With r2SCAN, we obtain for monoclinic Br3O10Te2Y5 (C2/m) a hole mass (along b) of 2.3 m_e, a hole mass (at 13° from a) of 5.1 m_e and a hole mass (at 13° from the normal to the ab plane) of 6.5 m_e.

With r2SCAN, we obtain for hexagonal BaH3KPd (P63/mmc) a hole mass (in the ab plane) of 1.0 m_e and a hole mass (along c) of 0.90 m_e.

With r2SCAN, we obtain for rhombohedral ordered LiTa0.125Nb0.875O3 (R3) a hole mass (in the ab plane) of 4.0 m_e and a hole mass (along c) of 8.1 m_e.

Calculations on KB3N2H12 (Cmcm) with r2SCAN yield a hole mass (along a) of 1.2 m_e and a hole mass (along b) of 1.5 m_e.